{"compound": "TlAuI2", "space_group": "C2/m", "method": "HSE06", "ΔHf [eV per atom]": -0.43}
{"compound": "lithium aluminium sulfate (LiAl(SO4)2)", "space_group": "C2/m", "method": "HSE06", "volume per atom [Å^3/atom]": 11.6}
{"compound": "YTa2N2", "space_group": "P-3m1", "method": "r2SCAN", "volume per atom [Å^3/atom]": 13.5}
{"compound": "Na2CaC", "space_group": "Fm-3m", "method": "r2SCAN+rVV10", "computed VBM–CBM gap [eV]": 0.37}